[HSE06] alpha-alumina (R-3c, No. 167), Cr interstitial (remark: a lower state may be missing; the guest may have taken a host atom's site; less sure for a partly filled d or f shell; the host's gap may be too narrow; this method missed its lab check): (2+/3+) defect level above the top of the valence band = 3.74 eV, (2+/3+) defect level below the bottom of the conduction band = 4.37 eV
[HSE06] rutile tin dioxide, In-on-Sn substitution (remark: a lower state may be missing; a charge may not be stable; the carriers may be the host's own; the host's gap may be too narrow; not checked against measurements): (0/+) defect level above the top of the valence band = 0.03 eV, (0/+) defect level below the bottom of the conduction band = 2.84 eV
[RPBE//rev-vdW-DF2] reaction cyclo[CH2CH2CH2CHCH]* → cyclo[CH2CH2CHCHCH]* + H* on Si-terminated hexagonal MoSi2(10-11) (remark: not checked against measurements): reaction energy at infinite separation of the adsorbed species = 0.94 eV
[r2SCAN + Boltzmann transport with a constant mean free path] orthorhombic NbIrSi (Pnma, No. 62), after r2SCAN structural relaxation, unit cell with b < a < c (remark: this method missed its lab check; a component's sign depends on the scattering that is assumed; the bands' parts of the mean Hall coefficient nearly cancel, so unequal scattering could change even its sign): ordinary Hall coefficient R_0 at 295 K in a weak field parallel to a (negative for electron-like carriers) = 1.51 ×10⁻¹⁰ m³/C, ordinary low-field Hall coefficient R_H for B ∥ b at 295 K (negative for electrons) = 0.278 ×10⁻¹⁰ m³/C, normal Hall coefficient at 295 K in a weak magnetic field parallel to c (negative for n-type conduction) = -11.8 ×10⁻¹⁰ m³/C, direction-averaged initial slope dρ_H/dB of the ordinary Hall resistivity at 295 K (negative if electron-like) = -3.33 ×10⁻¹⁰ m³/C
[ωB97M-V//r2SCAN+rVV10] fluorine-passivated β-Ga2O3(010) with 11.6 fluorine atoms per nm², ligand transfer F* + Sn(acac)2 → acac* + SnF(acac), which hands acac to a top Ga atom (originally bonded to 3 F and 2 O), surface unit cell of 1.37 nm² (remark: not checked against measurements; the surface is metastable, as it has a lower form): ΔE (separated reactants → separated products) = -1.12 eV, reaction energy from the separated reactants to the separated products, in the surface's lowest form found = -1.27 eV
[r2SCAN] amorphous indium-zinc oxide (1:5 In:Zn), O atom (bonded to 1 In and 3 Zn; 3.55 Å from the defect) at an O vacancy holding two H (charge +2; as one H on metal and a hydroxyl; the missing O was bonded to 1 In and 3 Zn; nearest metals Zn at 1.9 Å, Zn at 2.2 Å, In at 2.3 Å, Zn at 2.8 Å and Zn at 3.1 Å) (remark: not checked against measurements; a learned potential made the glass; without the cell's charged background, about 0.2 eV higher per unit of positive charge; with the core hole its sign may differ): O 1s XPS binding energy shift (initial-state approximation) referenced to the mean of all O sites in the defect-free film = 0.61 eV, O 1s BE shift (initial state only, same atom, defective minus pristine) = 0.06 eV
[rev-vdW-DF2] α-cristobalite SiO2(101) surface with 4.9 NH2/nm², band of the skeletal bend at N bonded to two C and Hf (mixed with the skeletal bend at Hf bonded to five N; the higher in wavenumber of 2 such; 2 modes per cell) at the reacting site after the step N-H* + Hf(NEtMe)4 → N-Hf(NEtMe)3* + HNEtMe, 1.6 nm² supercell (remark: such values missed their lab check in r2SCAN+rVV10; one of several forms of this termination; the product may have lower forms): intensity-weighted average harmonic wavenumber = 415 cm-1
[scalar-relativistic MP2] isolated Mo⁰–Xe⁰ atom pair, vs. E_cm, classical scattering on the repulsive part of V(r), lowest state found (remark: not checked against measurements; less sure, as one determinant describes the pair poorly): diffusion cross section at 100 eV = 5.75 Å², diffusion cross section at 300 eV = 3.61 Å², diffusion cross section at 1000 eV = 1.96 Å², diffusion cross section at 3000 eV = 1.05 Å²
[r2SCAN+rVV10] H/AlN(0001), with the reaction site excluded from the H coverage, reaction GaCH3(g) + NH2* → NH(GaH(CH3))* (insertion in a surface bond) at a surface Al atom, three out of four top-layer atoms carry H, as does an Al next to the site, 1.00 nm² simulation cell (remark: not checked against measurements; a higher saddle may lie on the way; the surface rearranged as it relaxed): transition state energy with respect to the isolated reactants = -0.08 eV, energy barrier of the reverse step = 2.24 eV
[PBEsol] polar orthorhombic (Pca21) ZrO2 with Y on 12.5% of the cation sites and Mo on 6.25% of the cation sites, stress-free, one quasi-random Zr26Y4Mo2O64 cell, uniform polarization reversal with oxygen crossing the cation planes, through Pbcm (remark: the same calculation in r2SCAN+rVV10 missed its lab check; real films switch at far lower fields): intrinsic coercive field for forward switching, from the steepest slope of the energy path = 16.1 MV/cm, intrinsic coercive field for backward switching, from the steepest slope of the energy path = 16.6 MV/cm
[scalar-relativistic r2SCAN] isolated Br⁰–Ag⁰ atom pair, energies in the center-of-mass system, collision at zero impact parameter, lowest state found (remark: not checked against measurements): distance of closest approach at 1 eV = 1.834 Å, distance of closest approach at 3 eV = 1.754 Å, distance of closest approach at 10 eV = 1.594 Å, distance of closest approach at 30 eV = 1.384 Å, distance of closest approach at 100 eV = 1.126 Å, distance of closest approach at 300 eV = 0.900 Å
[r2SCAN] orthorhombic disilicon dinitride oxide (Cmc21, No. 36), pair made of N on the O site and N on the O site, charge state 0 (remark: such values missed their lab check): N 1s E_B(defective) − E_B(pristine) in the initial-state picture for an atom 0.2 Å from the defect centre = 0.86 eV, N 1s E_B(defective) − E_B(pristine) in the initial-state picture for an atom 1.4 Å from the defect centre = 1.04 eV, N 1s binding-energy shift from the defect-free crystal in the initial-state approximation (average of 2 atoms 2.5 Å from the defect center) = -0.62 eV, N 1s binding-energy shift from the defect-free crystal in the initial-state approximation (average of 2 atoms 2.8 Å from the defect center) = -0.17 eV, N 1s binding-energy shift from the defect-free crystal in the initial-state approximation (average of 2 atoms 3.2 Å from the defect center) = 0.26 eV, N 1s binding-energy shift from the defect-free crystal in the initial-state approximation (average of 2 atoms 3.7 Å from the defect center) = -0.02 eV
[ωB97X-D3(BJ)] gaseous W(CO)4(PF3)⁺, doublet, cation of: tetracarbonyl(trifluorophosphine)tungsten: center-to-ligand d_min(W–C) = 2.001 Å, maximum centre-to-ligand W–C distance = 2.112 Å, W–P distance = 2.410 Å, smallest ∠(C–W–C) = 85 °, largest C–W–C bond angle = 178 °, narrowest C–W–P angle = 85 °
[r2SCAN] bixbyite indium oxide, pair made of a vacancy on the O sublattice and a N-on-O substitution, energetically preferred configuration in each charge state (remark: not checked against measurements): ΔV_rel (q = +1, E_F = E_V) = 4.3 Å3, Ω_rel for q = +1 with E_F at the conduction-band minimum = 9.7 Å3, biaxial strain coefficient of the defect formation energy ((001) plane, tensile positive), lowest value over all orientations, charge state +1, Fermi energy at the valence-band edge = -71 meV/%, max. slope of formation energy vs. (001) biaxial tensile strain across orientational variants of the defect, q = +1, E_F = VBM = -23 meV/%, strain sensitivity of the defect formation energy under [110] uniaxial tensile stress, signed minimum over orientations (q = +1, Fermi level at VBM) = -41 meV/%, formation energy change per unit tensile strain under [110] uniaxial stress, highest value over orientations, q = +1, E_F at the valence band maximum = 0 meV/%
[LAK on r2SCAN geometries] am-InGaZnO4, O atom (bonded to 1 In, 1 Ga and 2 Zn; 3.93 Å from the defect) at an O vacancy holding one H (charge -1; as H on metal; the missing O was bonded to 3 In and 1 Zn; nearest metals In at 2.1 Å, Zn at 2.3 Å, In at 2.5 Å, In at 2.8 Å and Ga at 3.0 Å) (remark: such values missed their lab check; a learned potential made the glass; it may ionize in a larger cell; metals trap two of the electrons, and in HSE06 such forms are almost never as stable as charge +1; includes a lasting rearrangement of the glass): C_Q(¹⁷O) = -2.20 MHz
[detailed balance with unit sticking on r2SCAN+rVV10//rev-vdW-DF2] 1,3-cyclohexadiene on the Mo(321) surface, chd: 1,3-cyclohexadiene (remark: the same calculation in rev-vdW-DF2 missed its lab check on binding energies): log₁₀ of the desorption rate coefficient in s⁻¹ at 200 °C = -17.8, log₁₀ of the desorption rate coefficient in s⁻¹ at 300 °C = -11.6, log₁₀ of the desorption rate coefficient in s⁻¹ at 400 °C = -7.3
[r2SCAN+rVV10] a single Mo adatom on Cu(111) with a quarter monolayer of S (remark: not checked against measurements; the added element's arrangement is assumed): ΔE_hop, easy direction = 1.270 eV
[transition-state theory with Eckart tunneling on PBE0-D3(BJ)//ωB97X-D3(BJ)] addition MoO2Cl2(g) + HCl(g) → MoO(OH)Cl3(g) (remark: not checked against measurements; part of the path wasn't followed, so the barrier may be higher; may be far slower at low pressure): log10 of the high-pressure-limit rate constant (cm³ molecule⁻¹ s⁻¹) at 100 °C = -20.9, log10 of the high-pressure-limit rate constant (cm³ molecule⁻¹ s⁻¹) at 200 °C = -19.4, log10 of the high-pressure-limit rate constant (cm³ molecule⁻¹ s⁻¹) at 300 °C = -18.3, log10 of the high-pressure-limit rate constant (cm³ molecule⁻¹ s⁻¹) at 400 °C = -17.5
[r2SCAN] amorphous indium-gallium oxide (1:2 In:Ga), O atom (bonded to 3 Ga; 2.46 Å from the defect) at an O vacancy (charge 0; the missing O was bonded to 2 In and 2 Ga; nearest metals Ga at 1.8 Å, In at 1.8 Å, Ga at 2.2 Å, In at 2.8 Å and Ga at 3.5 Å) (remark: such values missed their lab check; a learned potential made the glass; includes a lasting rearrangement of the glass): C_Q(¹⁷O) = 3.38 MHz, electric field gradient asymmetry parameter = 0.13
[optB88-vdW//rev-vdW-DF2] conversion of adsorbed CH2CH2CCCHCHC and adsorbed oxygen into adsorbed CHCH2CCCHCHC and adsorbed OH on Ir(211) (remark: not checked against measurements): reaction energy at infinite separation of the adsorbed species = 0.08 eV
[HSE06 ΔSCF on r2SCAN+rVV10 geometries] OH/H-terminated Ge(100)-(2×1) (one of each per dimer, all OH on the same side of the dimer row), surface O atom (bonded to H and Ge, and to Hf of the adsorbate; 0.1 Å above the adsorbate-free surface's top heavy atom) beside the adsorbed product of the step O-H* + HfCl4 → O-HfCl3* + HCl, areal coverage of 0.78 per square nanometer (remark: its lab check passed, but had no case like this; the product may have lower forms): BE(O 1s) relative to E_vac of the surface prior to adsorption (single-line experimental calibration) = 537.04 eV
[r2SCAN+rVV10] M-phase (P21/c) HfO2 (-101) film with 8 layers of metal ions and vacuum on both sides, clean film held at -3% biaxial lattice strain (remark: not checked against measurements): bulk stress σ_xx at the same strain (x along the 5.03 Å in-plane cell edge, tension positive) = -8.79 GPa, normal stress in the film plane at 90° to the 5.03 Å cell edge for bulk material under identical strain (compression negative) = -12.13 GPa, absolute in-plane shear stress of the equally strained bulk along the 5.03 Å lattice vector = 0.05 GPa, in-plane surface stress τ in the direction of the 5.03 Å cell vector (positive in tension) = 1.30 N/m, surface stress component perpendicular to the 5.03 Å axis (positive in tension) = 6.34 N/m, magnitude of the surface stress f_xy (x along the 5.03 Å cell edge) = 0.01 N/m
[B2GP-PLYP-D3(BJ)//ωB97X-D3(BJ)] gas-phase dissociation ZrCl3(acac) → ZrCl2(acac) + Cl, acac: acetylacetonato (remark: not checked against measurements): bond dissociation energy D_0 = 4.30 eV
[B2GP-PLYP-D3(BJ)//ωB97X-D3(BJ)] the gas-phase dissociative ionization e⁻ + SbMe2(NHMe) → SbMe2⁺ + NHMe + 2 e⁻ (remark: not checked against measurements): thermochemical threshold at 0 K = 9.96 eV